With vdW-DF2, we obtain for AlCu (space group P-6m2, No. 187) an electronic density of states near the Fermi level (within about 0.2 eV) of 0.274 states/eV per atom.

Calculations on Co4Al3Si (space group R3, No. 146) ((0001) plane strained biaxially by +0.8%) with PBEsol yield an electronic density of states near the Fermi level (within about 0.2 eV) of 0.843 states/eV per atom and a maximum local spin moment of 0.001 μB.

Calculations on WNbSi2 (space group Pmc21, No. 26) with r2SCAN yield an electronic density of states near the Fermi level (within about 0.2 eV) of 0.597 states/eV per atom.

With r2SCAN, we obtain for Cr4TiVC4 (space group C2/m, No. 12) an electronic density of states near the Fermi level (within about 0.2 eV) of 0.875 states/eV per atom.

With PBE, we obtain for Ag3In3Pb2 (space group Pmm2, No. 25) (pressurized to 4 GPa) an electronic density of states near the Fermi level (within about 0.2 eV) of 0.363 states/eV per atom.

Calculations on TiTaMo4 (space group P2/m, No. 10) ((001) plane strained biaxially by -1.5%) with r2SCAN yield an electronic density of states near the Fermi level (within about 0.2 eV) of 0.794 states/eV per atom, an elastic strain energy of 7.571 meV atom⁻¹ and an average of the two in-plane principal stresses (tension taken as positive) of -4.824 GPa.

With PBEsol, we obtain for Co3Au3Sn2 (space group Amm2, No. 38) (-3% strain along the [100] axis, no transverse cell relaxation) an electronic density of states near the Fermi level (within about 0.2 eV) of 1.119 states/eV per atom, a spin polarization near the Fermi level of -61.12 % and a maximum local spin moment of 1.525 μB.

Calculations on Ta2WMo2 (space group Fmmm, No. 69) ((001) plane strained biaxially by +3%) with rSCAN yield an electronic density of states near the Fermi level (within about 0.2 eV) of 0.564 states/eV per atom, an elastic strain energy of 30.77 meV atom⁻¹ and an average of the two in-plane principal stresses (tension taken as positive) of 9.493 GPa.

With optB88-vdW, we obtain for ZrTiNb2N4 (space group R3m, No. 160) an electronic density of states near the Fermi level (within about 0.2 eV) of 0.405 states/eV per atom.

With revPBE, we obtain for Ag2MnSnS4 (space group I-42m) (remark: doubtful) an electronic density of states near the Fermi level (within about 0.2 eV) of 0.066 states/eV per atom and a spin polarization near the Fermi level of 19.62 %.

With PBEsol, we obtain for TaNb2C3 (space group P-6m2, No. 187) (at the lattice parameters of TaNb2N3) an electronic density of states near the Fermi level (within about 0.2 eV) of 0.741 states/eV per atom.

With RPBE, we obtain for VCo3N (space group Pm-3m, No. 221) an electronic density of states near the Fermi level (within about 0.2 eV) of 1.009 states/eV per atom, a spin polarization near the Fermi level of 35.89 % and a maximum local spin moment of 1.395 μB.